Calculated properties

We ran r2SCAN+SOC on the (10-10) surface plane of hexagonal Y$_{3}$ZnGa$_{3}$Ge$_{2}$ (space group P-62m) (12.2 Å film) and found that its near-Fermi-level density of states (DOS, window half-width ≈ 0.2 eV) is 0.342 states/eV per atom.

When monoclinic Cu$_{2}$ZnGa$_{2}$S$_{5}$ (space group Cm) is calculated with MACE-MPA-0 (machine-learned potential), the formation enthalpy is -0.62 eV/atom.